Q: What does DFT-r2SCAN give for Nb5O9Sr2 (space group P4/mmm, No. 123)?
A: The mass per unit volume is 6.28 g/cc, the ΔE vs. competing phases is 17 meV per atom, the E_coh per atom is 6.62 eV per atom and the Fermi-level density of states is 0.15 per eV per atom.

Q: What does r²SCAN+rVV10 give for CuGe2La (space group Cmcm, No. 63)?
A: The mass per unit volume is 7.27 g/cc, the ΔE vs. competing phases is -19 meV per atom, the E_coh per atom is 4.82 eV per atom and the Fermi-level density of states is 0.27 per eV per atom.

Task: estimate the an optimally tuned hybrid with spin-orbit coupling result for Ca2O8Sn3 (space group C2/m, No. 12).
Answer: calculated band-gap energy 5.3 eV

Q: What does r²SCAN+rVV10 give for BSZr2 MAX phase?
A: The bulk modulus B is 151 GPa.

Task: estimate the derived from HSE06, and from the study of a defect (r²SCAN, against HSE06's band edges, with one trapped carrier's self-interaction removed) result for Zn on Ga's site in wurtzite GaN (space group P63mc).
Answer: ΔE between dopant acceptor level EA and nearest band edge 0.57 eV

Task: estimate the r²SCAN+rVV10 result for Ga11NiSe30 (space group P1, No. 1).
Answer: modulus of elasticity in shear 15 GPa and Young's modulus E 36 GPa

Q: What does DFT-r2SCAN give for In2N4SnZn (space group Pmn2_1, No. 31)?
A: The formation energy from the elements is -0.1 eV per atom.

Q: What does DFT-r2SCAN give for Ag8Al4Na (space group I4/mmm, No. 139)?
A: The net magnetization is 0.0 Bohr magnetons per atom.

Q: What does DFT-r2SCAN give for dicobalt boride(211) (space group I4/mcm, No. 140)?
A: The E_ads(O) from r2SCAN is -0.59 eV, the E_ads(N) from r2SCAN is -0.53 eV and the E_ads(N) − E_ads(O) (r2SCAN) is 0.057 eV.

Q: What does r²SCAN+U give for Ir8La16Ni7O48Sn (space group P-1, No. 2)?
A: The mass per unit volume is 8.37 g/cc, the ΔE vs. competing phases is 14 meV per atom and the Fermi-level density of states is 0.16 per eV per atom.

Task: estimate the DFT-r2SCAN result for AlB2-type chromium diboride(10-11) (space group P6/mmm, No. 191).
Answer: vacuum work function 4.9 eV
As measured, CrB2 (P6/mmm) has a work function of 3.36 eV (probably effective work function, thermionic emission).

Task: estimate the DFT-r2SCAN result for L12 Al3Dy.
Answer: bulk modulus B 85 GPa